Within B3LYP-D4/C-PCM with 12 explicit outer waters, Sb(C2O4)(OH)4⁻ (aq) (octahedral, singlet, ligand bound by 2 carboxyl O; ligand, in any protonation state: oxalate) is found to have an average bond distance between Sb and the carboxyl O of the ligand of 2.121 Å, an average Sb–OH bond length of 1.984 Å, a number of H-bonds donated to outer-shell waters of 4 and a number of H-bonds accepted from outer-shell waters of 9.